The (10-10) surface of AgAlO2 in P63/mmc (12.5 Å film) was studied in SG4, where its ionization potential equals 5.07 eV.
Within DFT (PBEsol), the (11-20) surface plane of rhombohedral CsTbS2 in #166 (8.1 Å film) is found to have an ionization potential of 3.25 eV.
Within HISS, the (100) surface of InAl2P2As in I-4m2 (4.0 Å film) is found to have an ionization potential of 6.26 eV.
Within WC, Cl-site I in a sheet of HfS2Cl2 (1 in 12) is found to have an ionization potential of 6.04 eV.
Within DFT (PBEsol), a thin (100)-oriented layer of CaBi2F8 (about 8 Å thick (on the ordered crystal's own axes), with H for the outermost F) is found to have an ionization potential of 5.76 eV.
The (010) surface plane of monoclinic Fr2Zn2Te3 in #12 (11.2 Å film) was studied in DFT (PBEsol) (remark: doubtful: the cell's symmetry or starting geometry may have kept it from a lower structure), where its ionization potential equals 4.05 eV.
The (100) surface plane of tetragonal SrCoNiP2 in #119 (3.8 Å film) was studied in HSEsol (remark: doubtful), where its ionization potential equals 5.07 eV.
Within vdW-DF3-opt2, the (11-20) surface plane of trigonal LiGeBiTe3 in #156 (4.3 Å film) is found to have an ionization potential of 4.80 eV.
Within r²SCAN+D3(BJ), a 2D slab of rhombohedral Bi2SSe2 in #160 (3 layers) (remark: doubtful) is found to have an ionization potential of 6.38 eV.
Within hybrid DFT (HSE06), the (101) surface plane of tetragonal Zn2GeTe4 in #121 (5.3 Å film) is found to have an ionization potential of 5.80 eV.
Within WC, Cl-site F in a sheet of ZrSe2Cl2 (8.33% F) is found to have an ionization potential of 5.84 eV.
Within hybrid DFT (HSE06), the (100) surface plane of tetragonal Cs2AgCuBr6 in #139 (3.7 Å film) is found to have an ionization potential of 6.74 eV.
The (11-20) surface plane of trigonal KLiMnCl6 in #149 (12.5 Å film) was studied in DFT (PBEsol), where its ionization potential equals 6.86 eV.
The (101) surface plane of α-TeO2 (4.1 Å film) was studied in hybrid DFT (HSE06), where its ionization potential equals 6.52 eV.
Within vdW-DF2, a sheet of HfZr2TiS8 is found to have an ionization potential of 6.66 eV.
A thin (100)-oriented layer of Ca4GeS5 (about 9 Å thick (on the ordered crystal's own axes)) was studied in DFT (r2SCAN), where its ionization potential equals 4.36 eV.
A sheet of Bi2Sb4STe8 in Cm (2 layers) was studied in HSE06+D3 (remark: doubtful), where its ionization potential equals 5.18 eV.
Within DFT (r2SCAN), the (100) surface plane of tetragonal RbKMgH4 in #107 (8.1 Å film) is found to have an ionization potential of 3.61 eV.
The (100) surface plane of tetragonal Cd2ZnSeTe2 in #119 (4.4 Å film) was studied in optB88-vdW, where its ionization potential equals 5.51 eV.
Within r²SCAN+rVV10, the (11-20) surface plane of rhombohedral KBrF6 in #166 (3.8 Å film) is found to have an ionization potential of 8.51 eV.
A sheet of TiMo2S5Se in Cm (1 layer) was studied in HSE06+D3(BJ) (remark: doubtful: this k-mesh is coarse for a metal), where its ionization potential equals 6.39 eV.
Within DFT (r2SCAN), the (110) surface of Cu2HgGeS2Te2 in Fmm2 (8.7 Å film) (remark: doubtful: the cells may differ in a second way, such as a distortion that only some of them made, so their differences needn't come from the stated change) is found to have an ionization potential of 4.91 eV.
The (010) surface of PbSbO2I in P21/m (10.6 Å film) was studied in DFT (PBEsol), where its ionization potential equals 5.47 eV.
Within DFT (r2SCAN), the (010) surface plane of monoclinic BaN3Cl in #11 (8.9 Å film) is found to have an ionization potential of 5.85 eV.